[r2SCAN] orthorhombic LiGeNbO5 (Pnma, orthorhombic): single-axis rms displacement u_rms (Li, 298 K) = 0.167 angstrom, single-axis rms displacement u_rms (Ge, 298 K) = 0.069 angstrom, single-axis rms displacement u_rms (Nb, 298 K) = 0.066 angstrom, single-axis rms displacement u_rms (O, 298 K) = 0.097 angstrom
[r2SCAN] Hf2ZrPt4Sb4 (I-42m): single-axis rms displacement u_rms (Hf, 298 K) = 0.065 angstrom, single-axis rms displacement u_rms (Zr, 298 K) = 0.064 angstrom, single-axis rms displacement u_rms (Pt, 298 K) = 0.070 angstrom, single-axis rms displacement u_rms (Sb, 298 K) = 0.071 angstrom
[r2SCAN] calcite-type gallium borate (R-3c, rhombohedral): single-axis rms displacement u_rms (Ga, 298 K) = 0.057 angstrom, single-axis rms displacement u_rms (B, 298 K) = 0.061 angstrom, single-axis rms displacement u_rms (O, 298 K) = 0.064 angstrom
[r2SCAN+U] triclinic MgVF6 (magnesium vanadium fluoride) (P-1, triclinic): single-axis rms displacement u_rms (Mg, 298 K) = 0.095 angstrom, single-axis rms displacement u_rms (V, 298 K) = 0.084 angstrom, single-axis rms displacement u_rms (F, 298 K) = 0.120 angstrom
[r2SCAN+rVV10] orthorhombic AuF (gold(I) fluoride) (Pnma, orthorhombic): single-axis rms displacement u_rms (Au, 298 K) = 0.093 angstrom, single-axis rms displacement u_rms (F, 298 K) = 0.117 angstrom
[r2SCAN] cotunnite-type barium hydride: single-axis rms displacement u_rms (Ba, 298 K) = 0.108 angstrom, single-axis rms displacement u_rms (H, 298 K) = 0.183 angstrom
[r2SCAN] orthorhombic Pt2NiGe (platinum nickel germanide) (Fmmm, orthorhombic): single-axis rms displacement u_rms (Pt, 298 K) = 0.077 angstrom, single-axis rms displacement u_rms (Ni, 298 K) = 0.085 angstrom, single-axis rms displacement u_rms (Ge, 298 K) = 0.082 angstrom
[r2SCAN+U] monoclinic FeAlO5P (P21/c, monoclinic): single-axis rms displacement u_rms (Fe, 298 K) = 0.084 angstrom, single-axis rms displacement u_rms (Al, 298 K) = 0.073 angstrom, single-axis rms displacement u_rms (P, 298 K) = 0.071 angstrom, single-axis rms displacement u_rms (O, 298 K) = 0.094 angstrom
[r2SCAN] ZrCoP (Pnma): single-axis rms displacement u_rms (Zr, 298 K) = 0.055 angstrom, single-axis rms displacement u_rms (Co, 298 K) = 0.064 angstrom, single-axis rms displacement u_rms (P, 298 K) = 0.061 angstrom
[r2SCAN+U] monoclinic NiV2O10P2 (P21/c, monoclinic): single-axis rms displacement u_rms (Ni, 298 K) = 0.071 angstrom, single-axis rms displacement u_rms (V, 298 K) = 0.063 angstrom, single-axis rms displacement u_rms (P, 298 K) = 0.061 angstrom, single-axis rms displacement u_rms (O, 298 K) = 0.086 angstrom
[r2SCAN] corundum-type Nb2Mg4O9: single-axis rms displacement u_rms (Mg, 298 K) = 0.074 angstrom, single-axis rms displacement u_rms (Nb, 298 K) = 0.060 angstrom, single-axis rms displacement u_rms (O, 298 K) = 0.073 angstrom
[r2SCAN+U] monoclinic NiV2O6 (nickel metavanadate) (C2/c, monoclinic): single-axis rms displacement u_rms (Ni, 298 K) = 0.085 angstrom, single-axis rms displacement u_rms (V, 298 K) = 0.089 angstrom, single-axis rms displacement u_rms (O, 298 K) = 0.118 angstrom